Co₃Cr₃Te₂O₁₆ (Cm, monoclinic)
functional: r2SCAN+U
bulk modulus: 132 GPa

Ca2LaGa4 (Immm)
functional: DFT-r2SCAN
bulk modulus: 51 GPa